Formula; Space group; Case; experimental value; Method; Ionization potential (IP) [eV]
ordered Mg₀.₅Cd₀.₂₅Zn₀.₂₅O; P4mm, no. 99; (1 1 0) slab, slab thickness = 11.1 Å; -; DFT-PBEsol; 4.8
ordered Sr₀.₂₅Ca₀.₇₅O; R3̄m, no. 166; (112̄0) slab, slab thickness = 3.4 Å; -; DFT-PBE; 3.6
HgZnSeTe; R3m; (11-20) surface, 8.8 Å film; -; DFT-PBE; 5.3
Si-I; -; (0 0 1) slab, 6.8 Å slab, dangling bonds saturated with H; -; DFT (LDA); 5.3
α-cristobalite O₂Si; P4₁2₁2, no. 92; (1 0 0) slab, slab thickness = 5.0 Å; O2Si (amorphous): ionisation energy = 9.4 eV; revTPSS; 8.6
ordered KCl₀.₅I₀.₅; R3̄m, no. 166; (112̄0) slab, slab thickness = 6.8 Å; -; HSE06@PBE; 6.0
CdO; F-43m; (110) surface, 10.9 Å film; -; PBE+D3; 5.6
AgBiOTe; P4/nmm, no. 129; (1 0 0) slab, slab thickness = 4.1 Å; -; DFT-PBEsol; 4.2